r²SCAN+D3(BJ)-ATM predicts that a neutral missing platinum atom (VPt) (site 5 of 5) in trigonal ordered PtSSe0.8Te0.2 [P3m1] (45 atoms/cell) has a near-Fermi-level density of states (DOS, window half-width ≈ 0.4 eV) of 0.284 states/eV per atom.

DFT (PBEsol) gives Sn substituting for Ta (site 2 of 3) in Ta5Rh [P4/mmm] (1 in 20) a near-Fermi-level density of states (DOS, window half-width ≈ 0.4 eV) of 0.783 states/eV per atom.

optPBE-vdW gives a neutral S vacancy (site 1 of 2) in CaLa5S8 [I-4] (28-atom cell) a near-Fermi-level density of states (DOS, window half-width ≈ 0.4 eV) of 0.631 states/eV per atom.

v2-sregTM gives a neutral Ir-on-Si antisite in TiIrSi [Pnma] (24-atom cell) a near-Fermi-level density of states (DOS, window half-width ≈ 0.4 eV) of 0.614 states/eV per atom.

r2SCAN meta-GGA predicts that tetragonal NbRuPt2 [P4/mmm] has a near-Fermi-level density of states (DOS, window half-width ≈ 0.4 eV) of 0.557 states/eV per atom.

DFT-LDA gives a magnesium-on-silicon substitution (MgSi) in trigonal Co2AlSi2 [P-3m1] (Mg doping level: 25%) a near-Fermi-level density of states (DOS, window half-width ≈ 0.4 eV) of 0.613 states/eV per atom.

HSE06 hybrid DFT gives Cd substituting for Al in Sr3Al2Si2 [C2/m] (1 in 10) a near-Fermi-level density of states (DOS, window half-width ≈ 0.4 eV) of 0.238 states/eV per atom.

DFT (PBEsol) gives In substituting for Al (site 1 of 3) in Pd13Al9 [P-3m1] (1 in 18) a near-Fermi-level density of states (DOS, window half-width ≈ 0.4 eV) of 0.315 states/eV per atom.

BEEF-vdW predicts that a zinc-on-indium substitution (ZnIn) (site 2 of 2) in trigonal ordered Sc4.5In1.5N [P-3m1] (on 1 of 6 sublattice sites) has a near-Fermi-level density of states (DOS, window half-width ≈ 0.4 eV) of 0.806 states/eV per atom.

r2SCAN meta-GGA predicts that Ra2LuMoO6 [Fm-3m] has a near-Fermi-level density of states (DOS, window half-width ≈ 0.4 eV) of 0.419 states/eV per atom.

DFT (PBEsol) predicts that a platinum-on-iridium substitution (Pt_Ir) in cubic V2MoIr [Fm-3m] (on 1 of 8 sublattice sites) has a near-Fermi-level density of states (DOS, window half-width ≈ 0.4 eV) of 1.159 states/eV per atom.

BEEF-vdW predicts that the neutral hafnium self-interstitial (Hf_i) in monoclinic HfWTi2O8 [C2] (36 atoms/cell) has a near-Fermi-level density of states (DOS, window half-width ≈ 0.4 eV) of 0.394 states/eV per atom, a spin polarisation near the Fermi level of 32.56 %, a net spin magnetic moment per cell of 2.497 Bohr magnetons and a largest local spin magnetic moment μ_spin of 0.656 Bohr magnetons.

SG4 predicts that a nickel-on-germanium substitution (NiGe) in trigonal tantalum digermanide [P3212] (on 1 of 18 sublattice sites) (remark: doubtful: the average over energy may be far from the value at the Fermi level itself, and can even change the other way) has a near-Fermi-level density of states (DOS, window half-width ≈ 0.4 eV) of 0.343 states/eV per atom.

BEEF-vdW predicts that an antimony-on-niobium substitution (SbNb) in tetragonal Zr5NbCN5 [P4/mmm] (on 1 of 4 sublattice sites) has a near-Fermi-level density of states (DOS, window half-width ≈ 0.4 eV) of 0.307 states/eV per atom.

vdW-DF3-opt1 gives monoclinic Ti6C5O [C2/m] a near-Fermi-level density of states (DOS, window half-width ≈ 0.4 eV) of 0.282 states/eV per atom.

DFT (PBEsol) gives orthorhombic ordered Ba5As0.5P2.5 [Amm2] a near-Fermi-level density of states (DOS, window half-width ≈ 0.4 eV) of 0.418 states/eV per atom.

HSE06 hybrid DFT gives a nitrogen-on-sulfur substitution (NS) (site 1 of 2) in monoclinic Y4SiSeS2 [P2/m] (N doping level: 25%) a near-Fermi-level density of states (DOS, window half-width ≈ 0.4 eV) of 0.261 states/eV per atom.

DFT (PBEsol) gives a titanium-on-zirconium substitution (TiZr) in hexagonal HfZr2B6 [P6/mmm] (on 1 of 12 sublattice sites) a near-Fermi-level density of states (DOS, window half-width ≈ 0.4 eV) of 0.100 states/eV per atom.

DFT (PBEsol) predicts that a scandium-on-calcium substitution (ScCa) (10-fold site) in triclinic Ca5Pt2 [P-1] (on 1 of 20 sublattice sites) has a near-Fermi-level density of states (DOS, window half-width ≈ 0.4 eV) of 0.601 states/eV per atom.

r2SCAN meta-GGA predicts that a neutral calcium-on-indium antisite defect (CaIn) (5-fold site) in tetragonal ordered CaZn2In1.5Ga0.5 [P-4m2] (30 atoms/cell) has a near-Fermi-level density of states (DOS, window half-width ≈ 0.4 eV) of 0.329 states/eV per atom.

HSE06 hybrid DFT predicts that monoclinic V6SiC3 [P21/m] has a near-Fermi-level density of states (DOS, window half-width ≈ 0.4 eV) of 0.390 states/eV per atom.

r²SCAN+rVV10 gives monoclinic W3VS5Se3 [Pm] a near-Fermi-level density of states (DOS, window half-width ≈ 0.4 eV) of 0.265 states/eV per atom.

MGGAC predicts that a neutral germanium-on-silicon antisite defect (GeSi) (site 1 of 5) in tetragonal ordered RuGe0.125Si0.875 [P4/mmm] (32 atoms/cell) has a near-Fermi-level density of states (DOS, window half-width ≈ 0.4 eV) of 0.156 states/eV per atom.

HSE06 hybrid DFT predicts that monoclinic Mg3Au2Ge4 [C2/m] (remark: doubtful) has a near-Fermi-level density of states (DOS, window half-width ≈ 0.4 eV) of 0.271 states/eV per atom.

HSE06 hybrid DFT predicts that Ag substituting for Rh in Mg3Rh2PdIn3 [P-62m] (1 in 6) has a near-Fermi-level density of states (DOS, window half-width ≈ 0.4 eV) of 0.343 states/eV per atom.

SCAN+rVV10 gives an aluminum-on-zinc substitution (AlZn) in B2 ScZn (on 1 of 16 sublattice sites) a near-Fermi-level density of states (DOS, window half-width ≈ 0.4 eV) of 0.719 states/eV per atom.

DFT-LDA predicts that rhombohedral ordered In0.2Ga0.8As0.2Sb0.8 [R3m] has a near-Fermi-level density of states (DOS, window half-width ≈ 0.4 eV) of 0.060 states/eV per atom.

OFR2 gives a neutral S vacancy in MgSc4C2S [P-6m2] (32-atom cell) a near-Fermi-level density of states (DOS, window half-width ≈ 0.4 eV) of 0.583 states/eV per atom.

r2SCAN meta-GGA predicts that an aluminum-on-silicon substitution (AlSi) (site 2 of 3) in beta′-Mg9Si5 (on 1 of 10 sublattice sites) has a near-Fermi-level density of states (DOS, window half-width ≈ 0.4 eV) of 0.187 states/eV per atom.

DFT (PBEsol) gives a neutral Ag-on-Pd antisite in ScPdAg [Cmcm] (36-atom cell) a near-Fermi-level density of states (DOS, window half-width ≈ 0.4 eV) of 0.473 states/eV per atom.

DFT-LDA gives a lanthanum-on-uranium substitution (LaU) in tetragonal U2PtC2 [I4/mmm] (on 1 of 10 sublattice sites) a near-Fermi-level density of states (DOS, window half-width ≈ 0.4 eV) of 1.859 states/eV per atom, a spin polarisation near the Fermi level of 41.11 %, a net spin magnetic moment per cell of 8.439 Bohr magnetons and a largest local spin magnetic moment μ_spin of 0.791 Bohr magnetons.

HSEsol predicts that a gold-on-aluminum substitution (AuAl) (next to 6 Al and 6 Co) in hexagonal Co2Al5 [P63/mmc] (on 1 of 20 sublattice sites) (remark: doubtful: the average over energy may be far from the value at the Fermi level itself, and can even change the other way) has a near-Fermi-level density of states (DOS, window half-width ≈ 0.4 eV) of 0.235 states/eV per atom.